{"compound": "clean Ru(0001)", "system": "band of the wag of H bonded to Ru and Si (the lower in wavenumber of 2 such; one mode per cell) at the reacting site before the step SiH3* → SiH2* + H* (earlier: SiH4 dissociates at its bond to H), 1.0 nm² per periodic cell", "method": "rev-vdW-DF2", "remark": "such values missed their lab check in r2SCAN+rVV10; other bonds also changed, which the equation doesn't show", "ν̃_harm [1/cm]": 328}
{"compound": "amorphous InGaZnO_x (In/Ga/Zn molar ratio 3/2/1)", "system": "O atom (bonded to 2 In and 1 Zn; to 2 In, 1 Ga and 1 Zn without the defect; 2.78 Å from the defect) at interstitial H (charge -1; as H on metal; nearest metals Ga at 1.7 Å, Zn at 1.7 Å, Ga at 2.4 Å, In at 2.9 Å and In at 2.9 Å)", "method": "HSE06 on r2SCAN geometries", "remark": "such values missed their lab check; a learned potential made the glass; usually not the lowest form at this charge", "¹⁷O QCC (C_Q) [MHz]": 3.95}
{"compound": "PbZr0.5Ti0.5O3(001) thin-film capacitor (polar tetragonal P4mm phase) with O-terminated IrO2(101) electrodes at zero bias (short circuit)", "system": "11 cation planes thick, ending in (Zr,Ti)O2, ordered alloy, rutile IrO2 strained to fit the film, abrupt single-domain model", "method": "r2SCAN+rVV10", "remark": "not checked against measurements", "minimum principal strain of the electrode matched to the film (tensile positive) [%]": -5.9, "max. principal electrode strain for lattice matching to the film (tensile > 0) [%]": 2.5}
{"compound": "Al6Re", "space_group": "Cmcm", "system": "interstitial O next to a vacancy of Al, vacancy on the 8g Al site, in a hole beside the vacant site", "method": "r2SCAN + defect scattering theory", "remark": "not checked against measurements; only the initial slope, as a whole at.% may add far less", "Tr(Δρ_0)/(3c) (c → 0) [μΩ cm per at.%]": 69.8, "a-axis residual resistivity per atomic percent in the dilute limit [μΩ cm per at.%]": 107, "b-axis residual resistivity per atomic percent in the dilute limit [μΩ cm per at.%]": 51.2, "specific residual resistivity along the c axis (dilute limit) [μΩ cm per at.%]": 51.8}